Calculated properties

crystal & method & remark & result \\
\hline
As$_{2}$Te$_{3}$(001) [C2/m] grown on RbSmO$_{2}$(0001) [R$\bar{3}$m] & r2SCAN+rVV10 with HSE06 band edges & 4f levels left out & valence offset (film less substrate) 0.29 eV; conduction offset (film less substrate) -3.93 eV \\
amorphous Ga$_{2}$Zr$_{2}$O$_{7}$/InGaAs$_{2}$ stack & r2SCAN with hybrid band edges & a learned potential made the glass; this method failed its lab check & electron barrier 2.18 eV; hole barrier 2.948 eV \\